DFT results

HSE06 hybrid DFT gives a monovacancy in Ge (germanium) (ground-state configuration in each charge state) (remark: the spin is unsure) a (-1/-2) charge transition level above the VBM at -1.5% hydrostatic volume change of 0.428 eV, a (-1/-2) charge transition level above the VBM at +1.5% hydrostatic volume change of 0.462 eV, a thermodynamic transition level -1/-2 above the valence band edge for +2% biaxial strain on (001), in the most stable defect orientation of 0.228 eV, a thermodynamic transition level (-1/-2) relative to the valence band maximum, uniaxial stress along [110] giving -1% strain, energetically preferred orientation of 0.327 eV and a thermodynamic transition level (-1/-2) relative to the valence band maximum, uniaxial stress along [110] giving +1% strain, energetically preferred orientation of 0.367 eV.

HSE06 on r2SCAN+rVV10 geometries predicts that Ga/Sb co-substituted rutile TiO₂ (4 Ga and 4 Sb per 8 f.u., each replacing one Ti) (lowest-energy configuration found, relaxed to zero stress, space group P-421m) (remark: not checked against measurements) has a computed band-gap energy of 3.0 eV.

HISS gives the N self-interstitial in beta-silicon nitride (space group P6₃/m, no. 176) (spin state with total moment 1 μB for defect charge +2 and 0 μB for defect charge +1) (remark: this method missed its lab check) a double donor level (2+/+) above E_v of 0.63 eV and a double donor level (2+/+) below E_c of 6.00 eV.

r2SCAN meta-GGA predicts that the B interstitial in Au (gold) (space group Fm-3m, no. 225) has a defect relaxation volume (216-site supercell) of 11.8 Å3, a shortest defect–Au distance of 2.17 angstrom and a net atomic charge of the B defect atom from Bader analysis of 0.45 e.

ωB97M-V without VV10//ωB97X-D3(BJ) predicts that gaseous LuH3 (name: lutetium trihydride) has a permanent dipole moment (PDM) of 0.05 D.

r2SCAN+rVV10 gives a freestanding (010)-oriented monoclinic ZrO₂ (P21/c) thin film with a thickness of 6 cation layers (2×1 in-plane supercell, unpassivated) (remark: not checked against measurements) an effective coordination number (ECoN) of cation layer 1, counted from the surface (average of the two surfaces) of 5.2, an effective coordination number (ECoN) of cation layer 2, counted from the surface (average of the two surfaces) of 6.4 and an effective coordination number (ECoN) of cation layer 3, counted from the surface (average of the two surfaces) of 6.5.

RPBE//rev-vdW-DF2 predicts that H loss from cyclo[CH₂CH₂CH₂CH₂CH₂CH]* to the surface, giving cyclo[CH₂CH₂CH₂CH₂CHCH]* + H*, on Co(0001) (remark: not checked against measurements) has an energy of reaction with all species adsorbed separately of -0.13 eV.

LAK on r2SCAN geometries predicts that a Ga atom (bonded to 4 O; 3.30 Å from the defect) at an O vacancy (charge +2; the missing O was bonded to 1 In and 1 Ga; nearest metals In at 2.4 Å, Ga at 2.5 Å, In at 3.0 Å, Ga at 3.3 Å and Zn at 3.3 Å) in underdense amorphous InGaZnO₄ of density 4.75 g/cm³ (remark: such values missed their lab check; a learned potential made the glass; includes a lasting rearrangement of the glass) has a ⁷¹Ga NMR quadrupolar coupling parameter C_Q of 28.5 MHz.